First-principles data

Ga₅N₄P [Imm2] / r²SCAN (remark: doubtful: the gap is so narrow that the bands may be crossed or inverted) / calculated minimum direct band gap: 0.132 eV
ZnLaAg₂ [R3̄m] / WC (remark: without LO-TO splitting) / top zone-centre optical mode: 190 1/cm
BeHF [I2₁2₁2₁] / HSE06 / calculated VBM–CBM gap: 7.63 eV
NbRuNiCu [Pmmm] / r²SCAN / atomic volume: 13.2 Å³/atom
Na₂LiP [P6₃/mmc] / LDA (VWN) / hole effective mass (harmonic mean over directions): 0.461 m₀
ordered Sc₀.₂₅In₀.₂₅Al₀.₅N [Cm] / r²SCAN / atomic volume: 10.3 Å³/atom
Si5C2Ge3 [R3m], at 8 GPa / r²SCAN / electronic DOS in a window of about ±0.2 eV centered on the Fermi energy: 0.130 states/eV per atom
CdSc₄P₄S [R3m] / r²SCAN / atomic volume: 25.8 Å³/atom
Mo₂IrSi₃ [P4/mmm], under biaxial strain of +3% in the (110) plane, other dimensions fixed / HSE06 (remark: without LO-TO splitting) / top zone-centre optical mode: 340 1/cm
ordered Rb₀.₅Cs₀.₂₅K₀.₂₅AgSe [C2/m] / HSE06 / mean Se-site bond distance (CN = 3): 2.643 Å
Li₅Br₄F [R3̄m] / PET-MAD-S 1.6 (machine-learned potential) / atomic volume: 17.9 Å³/atom
MgCaRh₂Ge₂ [P4mm] / MS1 (remark: doubtful: it includes the strain energy of another functional's geometry) / E_form: -0.69 eV/atom